At the HSE03+SOC level, rhombohedral Au2AgSn4 (space group #166) shows a V/N of 24.0 Å3/atom. According to HSE06, cubic ScPtAuAl (space group #216) has a V/N of 16.8 Å3/atom.